1. the reaction AlH(CH3)2* → Al(CH3)2* + H* on Al-terminated Al3Ta(110): r²SCAN+rVV10//rev-vdW-DF2 (remark: the same calculation in rev-vdW-DF2 missed its lab check; the top lies below the separated reactants or products) E_a from the adsorbed reactant 0.55 eV, transition-state energy referenced to the vapour-phase reactant -1.41 eV
2. dissociation of adsorbed ZnCl₂ into adsorbed ZnCl and Cl on Zn-precovered Rh(111) (11.9 Zn atoms per nm²), 1.01 nm² cell: rev-vdW-DF2 (remark: this method missed its lab check on clean surfaces' barriers; the surface itself rearranges; an adsorbed state may be short-lived) E_a from the adsorbed reactant 0.01 eV
3. reaction Ni(tmeda)Cl2* → Ni(CH3N(CH2)CH2CH2N(CH3)CH3)Cl2* + H* on Ni/Si-terminated NiSi(111), tmeda: tetramethylethylenediamine: optB88-vdW//rev-vdW-DF2 (remark: the same calculation in rev-vdW-DF2 missed its lab check; it probably has a faster way to split) E_a from the adsorbed reactant 1.75 eV, transition-state energy referenced to the vapour-phase reactant -0.61 eV
4. SiBr₂CH₃* dissociation to CH₃* + SiBr₂* on Mo₃Si(110)-Si: rev-vdW-DF2 (remark: this method missed its lab check) E_a from the adsorbed reactant 1.26 eV
5. the reaction CCCHO* → CCCO* + H* on Ru(10-15): optB88-vdW//rev-vdW-DF2 (remark: the same calculation in rev-vdW-DF2 missed its lab check) E_a from the adsorbed reactant 0.60 eV
6. dissociation step *Zn(C₂H₅)₂F → *Zn(C₂H₅)F + *C₂H₅ on the (110) facet of W: RPBE//rev-vdW-DF2 (remark: an adsorbate has partly split) E_a from the adsorbed reactant 0.01 eV
7. surface dissociation step CH₃CH₂CH₂* + * → CH₃CHCH₂* + H* on N/Ti-terminated TiN(100): r²SCAN+rVV10//rev-vdW-DF2 (remark: the same calculation in rev-vdW-DF2 missed its lab check) E_a from the adsorbed reactant 1.20 eV
8. the reaction MoOCl* → MoCl* + O* on Si-terminated hexagonal MoSi2(10-11): RPBE//rev-vdW-DF2 E_a from the adsorbed reactant 0.09 eV
9. reaction Ti(N(CH3)2)Cl2* → TiCl2* + N(CH3)2* on Si-terminated C54-TiSi2(111): rev-vdW-DF2 (remark: this method missed its lab check) E_a from the adsorbed reactant 0.35 eV
10. H₂_ad → 2 H_ad on Mo(110) with a preadsorbed F layer of 10.7 atoms nm⁻², 1.12 nm² cell: r²SCAN+rVV10//rev-vdW-DF2 (remark: the same calculation in rev-vdW-DF2 missed its lab check on clean surfaces' barriers; an adsorbed state may be short-lived; the layer has a lower arrangement that the search missed) E_a from the adsorbed reactant 0.16 eV
11. surface reaction CCHCHCHCHC_ads → CHCHCHCHC_ads + C_ads over Ir(111): optB88-vdW//rev-vdW-DF2 (remark: the same calculation in rev-vdW-DF2 missed its lab check) E_a from the adsorbed reactant 1.79 eV
12. the reaction SiFI3* → SiFI2* + I* on Co/Si-terminated CoSi(100): rev-vdW-DF2 (remark: this method missed its lab check; the barrier may be too low, as DFT didn't follow the whole path) E_a from the adsorbed reactant 0.13 eV, transition-state energy referenced to the vapour-phase reactant -2.71 eV
13. the reaction Ti(C2H4)(CH3)Cl2* → Ti(CH3)Cl2* + C2H4* on Al-terminated Al3Ti(110): r²SCAN+rVV10//rev-vdW-DF2 (remark: the same calculation in rev-vdW-DF2 missed its lab check) E_a from the adsorbed reactant 0.65 eV
14. reaction TaCp(CO)2* → TaCp(CO)* + CO* on Si-terminated TaSi2(10-12): RPBE//rev-vdW-DF2 (remark: the surface itself rearranges; the barrier may be too low, as DFT didn't follow the whole path) E_a from the adsorbed reactant 0.37 eV
15. surface reaction Al(N(CH₃)₂)3Cl(ads) → Al(N(CH₃)₂)2Cl(ads) + N(CH₃)₂(ads) on IrAl(110) with mixed Al/Ir termination: rev-vdW-DF2 (remark: this method missed its lab check; DFT didn't follow the whole path) E_a from the adsorbed reactant 0.59 eV
16. reaction CH₃OH* → CH₃* + OH* on Ni-terminated δ-Ni₂Si(100) (axes b < a < c): optB88-vdW//rev-vdW-DF2 (remark: the same calculation in rev-vdW-DF2 missed its lab check) E_a from the adsorbed reactant 1.42 eV, transition-state energy referenced to the vapour-phase reactant 0.56 eV
17. the reaction Sc(Cp)* → Sc(cyclo[CCHCHCHCH])* + H* on Sc/Si-terminated ScSi(010) (axes c < a < b): optB88-vdW//rev-vdW-DF2 (remark: the same calculation in rev-vdW-DF2 missed its lab check; the program warned about an electronic state) E_a from the adsorbed reactant 0.86 eV
18. reaction CoO(Cp)* → CoO* + (Cp)* on Co(0001): optB88-vdW//rev-vdW-DF2 (remark: the same calculation in rev-vdW-DF2 missed its lab check; the saddle has no imaginary mode on a rigid slab; the barrier may be far too high, as the path may not begin at the reactant's lowest pose) E_a from the adsorbed reactant 0.89 eV
19. the reaction CH3CH2C* → CH3CHC* + H* on Al-terminated γ-TiAl(110): r²SCAN+rVV10//rev-vdW-DF2 (remark: the same calculation in rev-vdW-DF2 missed its lab check; the slab's lower magnetic state isn't used) E_a from the adsorbed reactant 0.97 eV
20. SiCl₃N(C(CH₃)(NCH₃))(CH₃)* → SiCl₂N(C(CH₃)(NCH₃))(CH₃)* + Cl* on the Si-terminated NiSi₂(111) surface: RPBE//rev-vdW-DF2 (remark: a lower, chelated state may have been missed; the saddle is mainly another motion than the bond's breaking; the reactant is unbound in this method, so this means little) E_a from the adsorbed reactant 0.46 eV
21. the reaction C2H6* → C2H5* + H* on Si-terminated TiSi(210) (axes b < c < a): RPBE//rev-vdW-DF2 (remark: the reactant is unbound in this method, so this means little) E_a from the adsorbed reactant 1.34 eV
22. dissociation of Mo(H₂O)N* into MoN* and H₂O* on Mo/N-terminated β-Mo₂N(001): RPBE//rev-vdW-DF2 E_a from the adsorbed reactant 0.59 eV
23. surface dissociation step SiHCl₂* + * → SiCl₂* + H* on Si/Ti-terminated Ti₅Si₃(0001): optB88-vdW//rev-vdW-DF2 (remark: the same calculation in rev-vdW-DF2 missed its lab check; the program warned about an electronic state) E_a from the adsorbed reactant 0.25 eV
24. AlH(CH₃)₂* → Al(CH₃)₂* + H* on Al-terminated θ-CuAl₂(001) with 21.9 Cu/nm² preadsorbed, 1.46 nm² cell: r²SCAN+rVV10//rev-vdW-DF2 (remark: the same calculation in rev-vdW-DF2 missed its lab check on clean surfaces' barriers; the surface itself rearranges; the layer rearranges into a lower form than its reference; it may split as it lands; the layer has a lower arrangement that the search missed; the barrier may be too high, as the path starts above the reactants' lowest state; counts from the reactant's rearranged layer; the layer is metastable; the top lies below the separated reactants or products) E_a from the adsorbed reactant 0.09 eV